First-principles data

* amorphous Ga-Zn oxide (Ga:Zn = 5:1), O atom (bonded to 3 Ga; 3.94 Å from the defect) at an O vacancy (charge +2; the missing O was bonded to 3 Ga; nearest metals Ga at 2.0 Å, Ga at 2.1 Å, Ga at 2.7 Å, Ga at 2.7 Å and Zn at 3.2 Å): HSE06 on r2SCAN geometries (remark: such values missed their lab check; a learned potential made the glass) ¹⁷O quadrupole coupling constant (C_Q) 5.90 MHz
* clean W(110), surface W atom (bonded to 10 W, and to Cl of the adsorbate; level with the adsorbate-free surface's top heavy atom; one of 6 alike) beside the adsorbed product of the step TiCl2* → TiCl* + Cl* (earlier: TiCl4 dissociates at its bond to Cl, then the fragment gives Cl to the face), adsorbate coverage of 0.88 per nm²: r2SCAN+rVV10 (remark: the product may have lower forms) minimum bond distance r_min(W–W) 2.64 Å, max. W-W bond distance 3.21 Å, W–Cl(ads) bond length 2.48 Å
* InN (11-20) surface, otherwise clean, reaction H2(g) + CH3* → H* + CH4(g) (exchange with a surface group; the molecule's H atom bonds to the surface group's C atom, and the rest of the molecule stays on the surface) at a surface In atom, H on an adjacent N, 1.40 nm² surface cell: r2SCAN+rVV10 Bader charge on the reacting In atom in the transition state 1.54 e, Bader charge on the reacting C atom in the transition state -0.43 e
* Pt in Fm-3m, solute Co on the (111) surface, unreconstructed, with the B step (close-packed, with a triangular microfacet), on the vicinal (332) surface with terraces 12.8 Å wide, one Co per 8.3 Å of step, with Co in place of a step-edge Pt atom: RPBE on rescaled PBEsol geometries Co magnetic moment 2.2 Bohr magnetons
* amorphous In-Ga oxide (In:Ga = 1:2), Ga atom (bonded to 5 O; 3.76 Å from the defect) at an O vacancy (charge +2; the missing O was bonded to 3 Ga; nearest metals Ga at 1.9 Å, Ga at 2.2 Å, Ga at 2.6 Å, In at 2.8 Å and Ga at 3.1 Å): r2SCAN (remark: such values missed their lab check; a learned potential made the glass; includes a lasting rearrangement of the glass) NQCC C_Q for Ga-71 -16.3 MHz, EFG tensor asymmetry 0.72
* palladium vacancy at the silicon-terminated (100) face of PdSi in the MnP structure, ideal bulk termination: RPBE (remark: the same calculation in r2SCAN missed its lab check on pure metals' adatoms; its lowest form is Si vacancy plus Si on Pd's site; another, rearranged cut of this plane is lower; this ideal face wouldn't be stable in equilibrium) activation energy for migration along [010] 1.13 eV, energy of the saddle point for diffusion in the [010] direction with respect to the unreconstructed defect 0.71 eV, activation energy for migration across [010] 1.21 eV, migration barrier across [010] relative to the lowest metastable state on the path 0.95 eV, height of the saddle point above the unreconstructed defect for motion across [010] 0.78 eV
* F interstitial near the amorphous HfO2/amorphous InGaZn4O7 interface, 6.1 Å into the amorphous InGaZn4O7 from interface 1, bonded to 1 In + 1 Zn at charge -1: TASK (remark: one site in one model; shallow levels aren't counted) stable charge state across the a-InGaZn4O7 band gap -1 e
* polar o-ZrO2 with 6.25% of the cations replaced by Lu and 1.56% of the O sites left vacant as compensation, Zr30Lu2O63 SQS (one configuration), (111) film strained biaxially by 0%, collective polarization reversal, anions crossing the cation planes, Pbcm-mediated: PBEsol (remark: the same calculation in r2SCAN+rVV10 missed its lab check; real films switch at far lower fields) forward-switching intrinsic Ec, from the steepest gradient of the energy–polarization path 16.5 MV/cm, homogeneous-switching coercive field from the path's steepest slope, backward 15.1 MV/cm
* O diffusion along the coincidence interface of Rh(111) with N-terminated TiN(111), matched at 16:13 surface cells, rotated by 13.9°, TiN strained by -0.4% and -0.4%: PBEsol (remark: the same calculation in r2SCAN missed its lab check; an idealized interface; metastable, as the host can rebuild around the defect) energy of the segregated solute minus that at its most stable site in bulk Rh -1.26 eV
* dissociation of Rh(cyclo[CCHCHCHCH])(COD)* into Rh(COD)* and cyclo[CCHCHCHCH]* on the Rh(211) surface, cod: 1,5-cyclooctadiene: harmonic transition-state theory on r2SCAN+rVV10//rev-vdW-DF2 (remark: the same calculation in rev-vdW-DF2 missed its lab check on barriers; an adsorbate's ring lies on the surface, and has nearly left its metal; no saddle, and the path may rise further; the slab's lower magnetic state isn't used) log10(kf/s⁻¹) at 200 °C 7.4, log10(kf/s⁻¹) at 300 °C 8.4, log10(kf/s⁻¹) at 400 °C 9.1
* hydroxylated β-Ga2O3(010), with 5.8 terminal OH and 5.8 bridging OH per nm², Br atom (bonded to Ga of the surface; accepting 3 H bonds from O) of reacted HBr (split into Br (on Ga) and H (on O)), coverage 0.73 per nm²: HSE06 ΔSCF on r2SCAN+rVV10 geometries (remark: its lab check passed, but had no case like this; other products may be lower) Br 3d5/2 BE (vs. E_vac of the adsorbate-free surface, one-point calibration to experiment) 73.69 eV
* hexagonal La2O3 in P-3m1, Si on La's site, net spin 0 μB at charge +1 and 1 μB at charge 0: HISS (remark: one charge is never the lowest (negative U); depends on the cell's size; this method missed its lab check) (+1/0) charge transition level above the VBM 5.38 eV, (+1/0) charge transition level below the CBM 0.51 eV
* (2×1) Si(001) with H termination everywhere else, band of the symmetric Si-H stretch of SiH3 bonded to Si (one mode per cell) at the reacting site after the step SiH3Cl(g) → SiH3* + Cl* (at the two atoms of one dimer (bare Si and bare Si)), supercell cross-section 2.4 nm²: PBEsol (remark: not checked against measurements; the product may have lower forms; rough, from few k-points) per-cell infrared absorption intensity summed over x and y in the surface plane 55 km/mol
* single interstitial Ge atom in a-Ru46W28N26, optimized from starting points in the largest free-volume pockets, avg. over sites: r2SCAN (remark: a learned potential made the glass) Ge Bader charge at the local minimum 0.13 e, Bader volume of Ge at its equilibrium site 14.7 Å3, magnetic moment of Ge at rest (not at a saddle point) 0 Bohr magnetons, nearest-neighbor distance of Ge in the relaxed structure 2.35 Å
* O-vacancy complex with 2 N in place of 2 neighboring O, near the interface between amorphous SiO2 and the amorphous InGaZnO4 beneath it, 2.2 Å into the a-InGaZnO4 from interface 1: HSE06 (remark: one site in one model; this method missed its lab check) thermodynamic charge-state transition energy (+2/+1) measured from the valence band top of amorphous InGaZnO4 1.33 eV
* otherwise H-saturated Ge(001)(2×1), reaction Al(CH3)3(g) → Al(CH3)2* + CH3* (dissociative adsorption) at the two atoms of one dimer (bare Ge and bare Ge), periodic surface cell, 2.56 nm²: HSE06-D3(BJ)//r2SCAN+rVV10 (remark: not checked against measurements) binding energy before reaction (negative if bound) -0.93 eV, ΔE_rxn from the separated reactants to the product -2.05 eV
* Mo/o-HfO2/Mo stack in short circuit ((001)-oriented Pca2_1 film, (110)-oriented metal), 8 cation planes thick, bcc Mo strained to fit the film, abrupt single-domain model, polarization counted from cubic fluorite, with 1/2 O added and 1/2 H added for each outermost cation at its top interface, at the bottom electrode: r2SCAN+rVV10 (remark: this method missed its lab check; includes any change in the interface's bonding) change in the interfacial barrier EC − EF on ferroelectric switching (P away from minus toward the electrode) -0.50 eV, effective screening length of the electrodes -0.040 Å
* rutile-structured GeO2 (110) surface without adsorbates, etch step *GeF + HF(g) → *GeF-F + H (on 1 O) (HF splitting its H-F bond; once the site has reacted with 1 HF), supercell cross-section 1.07 nm²: HSE06-D3(BJ)//r2SCAN+rVV10 (remark: not checked against measurements; other bonds change too; sensitive to the slab's thickness) reaction energy ΔEr (product relative to isolated reactants) 0.40 eV
* [Ge(C2O4)2(OH)2]²⁻(aq), octahedral, singlet, ligand bound by 4 carboxyl O; ligand, in any protonation state: oxalate: B3LYP-D4/C-PCM with no outer waters harmonic wavenumber of the highest-frequency mode 3802 cm-1
* gold at the [1-10] tilt Σ11 (113) symmetric coincidence-site-lattice grain boundary in FCC Cu, solute on the most highly compressed Cu site, 0.85 nm² of boundary per solute atom: r2SCAN (remark: this method missed its lab check) energy of the segregated solute minus that of the solute on a substitutional site in bulk Cu 0.01 eV
* zircon-type HfSiO4, B atom occupying a Si lattice site complexed with a P atom occupying a Si lattice site, charge +1, spin 1/2, about Cs symmetry, nucleus: O with 1 B at 1.46 Å and 2 Hf at 2.15 to 2.20 Å, 2.5 Å from the atom with the most spin, mean of 2 alike: HSE06 ¹⁷O hyperfine coupling (Axx + Ayy + Azz)/3 -4.15 MHz, anisotropic ¹⁷O hyperfine coupling constant b (A∥ = a + 2b) -7.68 MHz, ¹⁷O NQCC -3.98 MHz, asymmetry parameter of the electric-field-gradient (EFG) tensor 0.49, spin-up minus spin-down electron count in the atom's Voronoi cell 0.042 electrons, local s-channel spin population (PAW-sphere projection) 0.001 electrons
* interstitial carbon close to the interface of nitridated SiO2 on the polar faces of 4H-SiC, 0.6 Å into the amorphous SiO2 from interface 2, the C face, (000-1), of 4H-SiC against nitrided SiO2, bonded to 1 C + 3 Si at charge +2, bonded to 1 C + 2 Si at charge -4: TASK (remark: one site in one model; one charge is only metastable; includes a wider rearrangement of the stack; the defect moves or rebonds away from this site; the same calculation in HSE06 missed its lab check) (0/-1) charge transition level above the VBM of 4H-SiC 2.99 eV
* CHC(O)CHCC* on Al/Ru-terminated RuAl(110): r2SCAN+rVV10//rev-vdW-DF2 (remark: the same calculation in rev-vdW-DF2 missed its lab check; the slab's lower magnetic state isn't used) reaction energy to form it from the gases CH4, H2O and H2 6.46 eV
* 3C-SiC in #216, Au atom occupying a Si lattice site, 3C polytype, charge 0, spin 3/2, about Td symmetry, nucleus: C with 3 Si at 1.85 Å and 1 Au at 2.12 Å, 2.12 Å from the atom with the most spin, mean of 4 alike: r2SCAN on HSE06 geometries (remark: in a test radical the isotropic part was over 25% off the all-electron value) ¹³C Fermi contact term a 19.5 MHz, dipolar part of the ¹³C hyperfine interaction, (A∥ − A_iso)/2 10.7 MHz